DFT results

With rev-vdW-DF2, we obtain for the reaction Ru(acac)2(CO)2* + O* → Ru(CH3C(O)CHC(CH2)O)(acac)(CO)2* + OH* on Ru(10-15) precovered with 5.9 O per nm² (1.69 nm² cell, acac: acetylacetonate) (remark: this method missed its lab check on clean surfaces' barriers; the layer rearranges into a higher form than its reference, and a lower one may exist; the search may have missed a lower arrangement of the layer; the clean surface's cell may differ in width) a ΔΔE_TS (covered − clean, each vs. gas phase) of 2.34 eV.
With RPBE//rev-vdW-DF2, we obtain for H₂* → 2 H* on acac-precovered Rh(211) (2.2 acac/nm²) (1.78 nm² cell, acac: acetylacetonate) (remark: the clean surface's cell may differ in width) a ΔΔE_TS (covered − clean, each vs. gas phase) of 0.32 eV.